First-principles data

When C7H7NO3S (P-1) is calculated with r2SCAN+rVV10, the ΔHf is -0.17 eV per atom. When hexagonal MgS (P6₃mc) is calculated with DFT-PBEsol, the calculated band-gap energy is 3.33 eV. When BaSrRh2O6 (P3m1) (+1.2% biaxial strain in the (0001) plane) is calculated with PET-OMat-S (machine-learned potential), the atomic volume is 14.9 Å^3/atom. When tetragonal Ca₅Ag₄Al (P4/mmm) is calculated with rev-vdW-DF2, the calculated band-gap energy is 0.00 eV. We ran DFT-r2SCAN on Zn5Te2SSe2 (P1) (P1 order with 61% unlike pairs) and found that its calculated band-gap energy is 1.84 eV. We ran MACE-MPA-0 (machine-learned potential) on tetragonal Zr₃Fe₂Cu (P4/mmm) and found that its incompressibility is 119 GPa. When hexagonal LaNiSb (P6₃/mmc) is calculated with DFT-HSE06, the electronic density of states near the Fermi level (within about 0.4 eV) is 0.339 states/eV per atom. When tetragonal ZrO₂ (P4₂/nmc) (+0.75% shear deformation between [100] and [001]) is calculated with rSCAN (remark: doubtful), the directional harmonic mean hole mass ⟨1/mh*⟩⁻¹ is 1.535 m_e. When tetragonal CsKCuBrCl₆ (P4₂/mmc) is calculated with DFT-r2SCAN, the atomic volume is 29.7 Å^3/atom. When orthorhombic Ti₄Ir₂Si₃Ge (Imma) is calculated with DFT-PBEsol, the ΔHf is -0.89 eV per atom. When monoclinic Ti₂ZrSnS₈ (P2/m) (lattice parameters set to Hf₂ZrSnS₈ values) is calculated with DFT (LDA), the calculated band-gap energy is 0.00 eV. We ran DFT-HSE06 on Y2CuZn4Ga3 (P-4m2) and found that its calculated band-gap energy is 0.00 eV. When Ta2TiSiC4 (P3m1) (P3m1 order with 30% unlike pairs) is calculated with DFT-HSE06, the electronic density of states near the Fermi level (within about 0.4 eV) is 0.272 states/eV per atom. We ran DFT-HSE06 on trigonal RbCuGeF₆ (P312) and found that its atomic volume is 17.5 Å^3/atom. We ran PET-MAD-S 1.6 (machine-learned potential) on rhombohedral In₆AlAs₆P (R3m) (-3% isotropic strain within the (0001) plane) and found that its energy relative to the unstrained structure is 19.56 meV atom⁻¹ and its avg. in-plane stress (+ = tension) is -3.988 GPa. When triclinic C₆H₁₀N₄O (P-1) (at 1 gigapascals) is calculated with DFT-r2SCAN (remark: doubtful), the directional harmonic mean hole mass ⟨1/mh*⟩⁻¹ is 4.191 m_e.